First-principles data

compound; symmetry; functional; result
ZnRuY3; No. 69; r2SCAN meta-GGA; "occupation n_4d per Y atom 2.1; Y 4d-band center vs. E_F (occupied states) -1.68 eV; occupation n_4d per Ru atom 7.5; Ru 4d-band center vs. E_F (occupied states) -2.01 eV; occupation n_3d per Zn atom 9.9; Zn 3d-band center vs. E_F (occupied states) -7.12 eV"
Cu10HfSr; No. 47; r2SCAN meta-GGA; "occupation n_5d per Hf atom 3.1; Hf 5d-band center vs. E_F (occupied states) -2.68 eV; occupation n_3d per Cu atom 9.8; Cu 3d-band center vs. E_F (occupied states) -3.20 eV"
MnCuSb2Se5; No. 36; r2SCAN+rVV10; "occupation n_3d per Cu atom 9.7; Cu 3d-band center vs. E_F (occupied states) -2.44 eV; occupation n_3d per Mn atom 5.3; Mn 3d-band center vs. E_F (occupied states) -3.29 eV; occupation n_5s per Sb atom 1.9; Sb 5s-band center vs. E_F (occupied states) -8.88 eV"
Tb2Co3Si5; C2/c; r2SCAN meta-GGA; "occupation n_5d per Tb atom 2.5; Tb 5d-band center vs. E_F (occupied states) -3.21 eV; occupation n_3d per Co atom 8.0; Co 3d-band center vs. E_F (occupied states) -2.04 eV; occupation n_3p per Si atom 2.8; Si 3p-band center vs. E_F (occupied states) -3.98 eV"
In3Co2La7; No. 65; r2SCAN meta-GGA; "occupation n_5d per La atom 2.2; La 5d-band center vs. E_F (occupied states) -1.72 eV; occupation n_4f per La atom 0.2; La 4f-band center vs. E_F (occupied states) -1.35 eV; occupation n_3d per Co atom 7.9; Co 3d-band center vs. E_F (occupied states) -2.27 eV"
HgTh3C; No. 221; r2SCAN meta-GGA; "occupation n_2p per C atom 2.9; C 2p-band center vs. E_F (occupied states) -2.66 eV"
RhLaSi2; No. 62; r2SCAN meta-GGA; "occupation n_5d per La atom 2.3; La 5d-band center vs. E_F (occupied states) -2.70 eV; occupation n_4f per La atom 0.2; La 4f-band center vs. E_F (occupied states) -1.94 eV; occupation n_4d per Rh atom 8.4; Rh 4d-band center vs. E_F (occupied states) -3.16 eV"
OsYbB4; No. 55; r2SCAN meta-GGA; "occupation n_2p per B atom 2.4; B 2p-band center vs. E_F (occupied states) -4.97 eV"
Hf5P6; No. 12; r2SCAN meta-GGA; "occupation n_5d per Hf atom 3.0; occupation n_3p per P atom 3.8; P 3p-band center vs. E_F (occupied states) -3.56 eV"
Y3Mg4Rh4; Immm; r2SCAN meta-GGA; "occupation n_4d per Y atom 2.1; Y 4d-band center vs. E_F (occupied states) -2.27 eV; occupation n_4d per Rh atom 8.8; Rh 4d-band center vs. E_F (occupied states) -2.15 eV"
MnV3Hf2; No. 166; r2SCAN meta-GGA; "occupation n_5d per Hf atom 3.2; Hf 5d-band center vs. E_F (occupied states) -1.43 eV; occupation n_3d per V atom 3.9; V 3d-band center vs. E_F (occupied states) -1.37 eV; occupation n_3d per Mn atom 5.8; Mn 3d-band center vs. E_F (occupied states) -2.13 eV"
V6CoIr; Pm-3; r2SCAN meta-GGA; "occupation n_3d per V atom 4.0; V 3d-band center vs. E_F (occupied states) -1.89 eV; occupation n_3d per Co atom 7.8; Co 3d-band center vs. E_F (occupied states) -2.35 eV; occupation n_5d per Ir atom 7.8; Ir 5d-band center vs. E_F (occupied states) -4.15 eV"
Mn2OF3; No. 12; r2SCAN+U; "occupation n_3d per Mn atom 5.0; Mn 3d-band center vs. E_F (occupied states) -3.43 eV; occupation n_2p per O atom 5.1; O 2p-band center vs. E_F (occupied states) -3.57 eV; occupation n_2p per F atom 5.7; F 2p-band center vs. E_F (occupied states) -5.55 eV"
CuAg5Br8; No. 82; r2SCAN+U+rVV10; "occupation n_4d per Ag atom 9.8; Ag 4d-band center vs. E_F (occupied states) -2.85 eV; occupation n_3d per Cu atom 9.6; Cu 3d-band center vs. E_F (occupied states) -3.08 eV; occupation n_4p per Br atom 5.5; Br 4p-band center vs. E_F (occupied states) -2.76 eV"
GaIn3Pd6; No. 11; r2SCAN meta-GGA; "occupation n_4s per Ga atom 1.1; Ga 4s-band center vs. E_F (occupied states) -7.32 eV; occupation n_4p per Ga atom 2.1; Ga 4p-band center vs. E_F (occupied states) -3.88 eV"
Pd4Sc5Ge6; No. 71; r2SCAN meta-GGA; "occupation n_4p per Ge atom 3.1; Ge 4p-band center vs. E_F (occupied states) -3.38 eV"